Computed values

formula; symmetry; system; functional; remark; result
Al₂CoFe; Fm-3m, No. 225; -; PW91; doubtful; density of states within about 0.2 eV of the Fermi level 0.768 states/eV per atom
Ta₅SbAs₃; Cm, No. 8; +1% biaxial strain in the (001) plane; r2SCAN; -; density of states within about 0.2 eV of the Fermi level 0.329 states/eV per atom
ordered Ge₀.₅Sn₀.₅PbC; P3m1, No. 156; -; SCAN; -; density of states within about 0.2 eV of the Fermi level 0.368 states/eV per atom
Fe2PtPdNi4; Pmmm; +2% biaxial strain in the (001) plane; WC; -; "density of states within about 0.2 eV of the Fermi level 0.807 states/eV per atom; spin polarisation near the Fermi level -61.61 %; largest spin moment on one atom 3.028 μB"
ordered Ta₀.₅Nb₀.₅C; R-3m, No. 166; at 1.5 GPa; AM05; -; "density of states within about 0.2 eV of the Fermi level 0.332 states/eV per atom; mean Fermi velocity 7.524 10⁵ m/s"
Al₂Cu₂Pt; R3m, No. 160; -; LDA; -; density of states within about 0.2 eV of the Fermi level 0.384 states/eV per atom
V3Fe3Co2; P-4m2; -; r2SCAN; doubtful; "density of states within about 0.2 eV of the Fermi level 0.381 states/eV per atom; spin polarisation near the Fermi level 39.29 %; largest spin moment on one atom 2.769 μB"
ordered BiTe₀.₂₅Se₀.₇₅; R-3m, No. 166; +1% biaxial strain in the (0001) plane; LDA; -; "density of states within about 0.2 eV of the Fermi level 0.531 states/eV per atom; energy relative to the unstrained cell 1.491 meV/atom; mean in-plane stress, positive in tension 0.884 GPa"